Relaxed structures from a DFT study of Ca on Zr's site next to N on O's site in ZrO2 (P21/c); at a 3-fold site of O

They can include metastable forms, forms that only their symmetry keeps from distorting, and reference structures, such as a clean host or a free molecule. Many lattices were held, and may come from another functional. Learned potentials proposed many of the starting structures, and made any amorphous part.

A supercell with the defect (1 Ca, 1 N, 47 O and 23 Zr atoms, charge +1, net moment 2 μB), relaxed in r2SCAN:
72
Lattice="-6.0151 5.2249 5.2704 -6.0151 -5.2249 5.2704 3.43 0 10.5114" pbc="T T T"
O -3.636 0.842 3.374
O -2.923 -1.888 3.547
Ca -1.644 0.025 3.798
Zr -4.626 2.402 4.129
O -0.98 1.433 5.283
O -5.73 3.959 5.311
O -5.766 -1.292 5.374
O -0.71 -1.32 5.439
O -3.873 -3.376 5.927
O -3.917 1.761 6.071
Zr -7.176 2.736 6.314
Zr -2.171 2.84 6.373
Zr -2.11 -2.453 6.491
Zr -5.063 0.199 6.799
Zr 0.024 0.242 6.795
O -3.333 -0.868 7.005
O -6.561 -3.777 7.736
O -6.689 1.321 7.797
O -1.541 1.343 7.81
O -6.177 3.873 7.857
O -6.194 -1.285 8.019
O -1.058 -1.339 8.084
O -4.282 -4.264 8.626
O 0.831 0.946 8.642
O -9.584 0.814 8.727
O -4.341 0.92 8.673
Zr 2.498 -0.259 8.978
Zr -7.784 -0.205 9.017
Zr -2.63 -0.184 9
Zr -5.508 -2.791 9.421
Zr -5.598 2.432 9.392
O -8.912 -1.78 9.7
O -3.809 -1.687 9.723
O -3.894 3.576 9.722
O -7.181 1.322 10.407
O -1.99 1.297 10.408
O -6.621 -1.196 10.639
O -1.493 -1.25 10.69
O -4.663 -3.606 11.268
O 0.412 1.6 11.32
O -4.802 1.704 11.258
Zr -3.078 -2.402 11.619
Zr -3.117 2.855 11.6
Zr -11.086 0.244 12.046
Zr -5.958 0.23 12.045
Zr -0.972 0.293 12.059
O -9.351 -0.807 12.319
O -4.302 -0.92 12.374
O -4.352 4.233 12.446
N 0.547 -1.517 12.86
O -2.434 -3.922 13.023
O -2.503 1.339 12.987
O -7.51 1.346 13.084
O -1.948 3.858 13.23
O -2.006 -1.373 13.28
O -7.063 -1.342 13.293
O -5.169 0.973 13.946
Zr -8.64 -0.21 14.266
Zr -3.531 -0.229 14.264
Zr -1.425 -2.927 14.631
Zr -6.404 -2.839 14.694
Zr -6.382 2.41 14.762
O -4.713 -1.705 15.021
O -4.774 3.671 15.235
O -2.86 -3.987 15.657
O -7.934 1.284 15.683
O -2.798 1.268 15.663
O -7.53 -1.279 15.903
O -5.559 1.648 16.588
Zr -3.918 -2.377 16.913
Zr -6.828 0.19 17.312
O -5.137 -0.932 17.635

A supercell with the defect (1 Ca, 1 N, 47 O and 23 Zr atoms, charge +1, net moment 2 μB), relaxed in HSE06:
72
Lattice="-6.0151 5.2249 5.2704 -6.0151 -5.2249 5.2704 3.43 0 10.5114" pbc="T T T"
O -3.626 0.878 3.341
O -2.941 -1.862 3.533
Ca -1.642 0.038 3.799
Zr -4.627 2.405 4.134
O -0.964 1.444 5.284
O -5.742 3.952 5.317
O -5.777 -1.295 5.381
O -0.725 -1.318 5.451
O -3.864 -3.385 5.915
O -3.9 1.732 6.048
Zr -7.176 2.724 6.309
Zr -2.173 2.841 6.371
Zr -2.109 -2.456 6.498
Zr -5.058 0.197 6.804
Zr 0.032 0.249 6.797
O -3.344 -0.889 7.031
O -6.547 -3.77 7.73
O -6.675 1.317 7.791
O -1.53 1.337 7.807
O -6.184 3.867 7.856
O -6.205 -1.283 8.028
O -1.069 -1.345 8.093
O -4.275 -4.253 8.617
O 0.836 0.953 8.632
O -9.573 0.831 8.708
O -4.33 0.932 8.659
Zr 2.492 -0.262 8.979
Zr -7.788 -0.206 9.017
Zr -2.628 -0.186 9
Zr -5.496 -2.787 9.424
Zr -5.591 2.427 9.394
O -8.929 -1.756 9.725
O -3.817 -1.669 9.744
O -3.905 3.589 9.742
O -7.167 1.324 10.402
O -1.984 1.301 10.403
O -6.635 -1.193 10.646
O -1.502 -1.247 10.696
O -4.796 1.694 11.248
O -4.655 -3.607 11.26
O 0.412 1.597 11.299
Zr -3.078 -2.399 11.622
Zr -3.125 2.859 11.602
Zr -5.953 0.228 12.047
Zr -11.084 0.24 12.056
Zr -0.979 0.308 12.053
O -9.367 -0.83 12.344
O -4.31 -0.932 12.389
O -4.355 4.232 12.455
N 0.546 -1.511 12.857
O -2.422 -3.922 13.022
O -2.502 1.339 12.98
O -7.503 1.338 13.077
O -1.96 3.861 13.237
O -2.018 -1.372 13.289
O -7.077 -1.345 13.298
O -5.167 0.975 13.932
Zr -8.644 -0.215 14.268
Zr -3.537 -0.232 14.262
Zr -1.426 -2.935 14.634
Zr -6.401 -2.839 14.696
Zr -6.378 2.401 14.763
O -4.721 -1.694 15.034
O -4.768 3.658 15.23
O -2.849 -3.993 15.653
O -7.926 1.285 15.68
O -2.789 1.268 15.66
O -7.542 -1.278 15.908
O -5.553 1.633 16.571
Zr -3.922 -2.376 16.912
Zr -6.824 0.191 17.314
O -5.146 -0.949 17.654

A supercell with the defect (1 Ca, 1 N, 47 O and 23 Zr atoms, charge +1, net moment 2 μB), relaxed in PBEsol:
72
Lattice="-6.0151 5.2249 5.2704 -6.0151 -5.2249 5.2704 3.43 0 10.5114" pbc="T T T"
O -3.634 0.848 3.37
O -2.941 -1.886 3.486
Ca -1.642 0.019 3.786
Zr -4.632 2.395 4.134
O -0.981 1.43 5.279
O -5.732 3.963 5.315
O -5.767 -1.291 5.375
O -0.72 -1.32 5.441
O -3.867 -3.376 5.92
O -3.912 1.756 6.069
Zr -7.173 2.745 6.316
Zr -2.168 2.846 6.373
Zr -2.105 -2.451 6.498
Zr -5.067 0.206 6.805
Zr 0.02 0.248 6.795
O -3.341 -0.877 7.023
O -6.552 -3.774 7.735
O -6.687 1.322 7.8
O -1.54 1.342 7.809
O -6.171 3.87 7.861
O -6.2 -1.286 8.022
O -1.058 -1.342 8.085
O -4.278 -4.265 8.628
O 0.829 0.939 8.645
O -9.579 0.822 8.724
O -4.34 0.92 8.676
Zr 2.499 -0.266 8.976
Zr -7.782 -0.21 9.018
Zr -2.628 -0.192 9
Zr -5.509 -2.797 9.424
Zr -5.598 2.426 9.397
O -8.921 -1.773 9.707
O -3.815 -1.684 9.731
O -3.895 3.573 9.726
O -7.178 1.319 10.411
O -1.992 1.297 10.407
O -6.625 -1.197 10.641
O -1.496 -1.248 10.684
O -4.668 -3.598 11.272
O 0.409 1.609 11.319
O -4.802 1.708 11.264
Zr -3.077 -2.395 11.618
Zr -3.113 2.862 11.602
Zr -5.959 0.234 12.048
Zr -11.081 0.252 12.046
Zr -0.974 0.298 12.058
O -9.353 -0.811 12.327
O -4.304 -0.918 12.377
O -4.349 4.245 12.438
N 0.55 -1.485 12.808
O -2.435 -3.921 13.023
O -2.504 1.343 12.992
O -7.508 1.344 13.089
O -1.95 3.859 13.234
O -2.008 -1.373 13.277
O -7.066 -1.346 13.295
O -5.172 0.963 13.95
Zr -8.637 -0.22 14.269
Zr -3.529 -0.235 14.264
Zr -1.43 -2.93 14.629
Zr -6.405 -2.847 14.697
Zr -6.385 2.4 14.763
O -4.713 -1.709 15.021
O -4.765 3.652 15.216
O -2.859 -3.989 15.657
O -7.935 1.282 15.687
O -2.797 1.265 15.668
O -7.531 -1.277 15.905
O -5.561 1.653 16.593
Zr -3.916 -2.369 16.912
Zr -6.831 0.198 17.315
O -5.14 -0.93 17.638

A supercell with the defect (1 Ca, 1 N, 47 O and 23 Zr atoms, charge +1, net moment 2 μB), relaxed in RPBE:
72
Lattice="-6.0151 5.2249 5.2704 -6.0151 -5.2249 5.2704 3.43 0 10.5114" pbc="T T T"
O -3.661 0.803 3.415
O -2.911 -1.916 3.519
Ca -1.651 0.018 3.797
Zr -4.629 2.398 4.127
O -0.99 1.427 5.284
O -5.72 3.966 5.308
O -5.756 -1.288 5.37
O -0.703 -1.319 5.433
O -3.881 -3.359 5.939
O -3.934 1.791 6.095
Zr -7.172 2.748 6.317
Zr -2.171 2.843 6.374
Zr -2.108 -2.444 6.49
Zr -5.062 0.205 6.794
Zr 0.019 0.245 6.794
O -3.318 -0.844 6.977
O -6.572 -3.778 7.741
O -6.699 1.322 7.799
O -1.55 1.348 7.813
O -6.163 3.876 7.858
O -6.183 -1.286 8.014
O -1.048 -1.335 8.083
O -4.289 -4.276 8.637
O -4.348 0.907 8.687
O 0.83 0.945 8.65
O -9.597 0.794 8.752
Zr 2.5 -0.262 8.976
Zr -7.782 -0.209 9.017
Zr -2.627 -0.185 9.002
Zr -5.513 -2.796 9.418
Zr -5.6 2.429 9.389
O -8.892 -1.812 9.671
O -3.8 -1.701 9.701
O -3.886 3.565 9.703
O -7.195 1.321 10.408
O -1.996 1.295 10.41
O -6.609 -1.195 10.634
O -1.487 -1.248 10.688
O -4.667 -3.605 11.274
O 0.414 1.599 11.345
O -4.806 1.709 11.266
Zr -3.08 -2.398 11.617
Zr -3.114 2.856 11.598
Zr -5.964 0.236 12.044
Zr -11.083 0.251 12.043
Zr -0.968 0.287 12.067
O -9.333 -0.782 12.291
O -4.302 -0.914 12.362
O -4.352 4.235 12.437
N 0.554 -1.507 12.833
O -2.445 -3.922 13.022
O -2.509 1.342 12.989
O -7.517 1.353 13.089
O -1.942 3.854 13.227
O -2.004 -1.378 13.277
O -7.053 -1.343 13.293
O -5.168 0.974 13.955
Zr -8.636 -0.212 14.266
Zr -3.528 -0.231 14.265
Zr -1.43 -2.927 14.634
Zr -6.405 -2.843 14.698
Zr -6.384 2.409 14.763
O -4.711 -1.71 15.013
O -4.778 3.68 15.237
O -2.872 -3.985 15.66
O -7.941 1.282 15.684
O -2.808 1.267 15.663
O -7.52 -1.278 15.903
O -5.561 1.653 16.601
Zr -3.914 -2.371 16.916
Zr -6.833 0.195 17.312
O -5.133 -0.921 17.622
